Crystal  Space group  Method  V/N [Å³/atom]
BeZnSeTe  R3m  r2SCAN  22.9
Ta4WRe  P4/mmm  r2SCAN  17.0